DFT results

AsPd5Zr (P4/mmm, no. 123), titanium incorporated on the zirconium sublattice (Ti_Zr), site fraction 1/4 | GGA-PBEsol | density of electronic states g(E) within roughly 0.4 eV on either side of the Fermi level 0.435 states/eV per atom